Computed values

We ran PBE0 on ordered Cd0.2Hg0.8Se0.4Te0.6 (R3m, no. 160) and found that its volume is 33 Å^3/atom.